## Cs4BiSbO5 [Cm]
LAK results
remark: doubtful: the cell and its end members may not have kept one structure
energy of mixing from Cs4Sb2O5 and Cs4Bi2O5 in the Cm structure: -3.469 meV/atom